{"formula": "monoclinic Ga7AsN8", "sg": "#8", "xc": "TASK", "computed E_g,dir^TASK − E_g,fund^TASK [eV]": 0.08}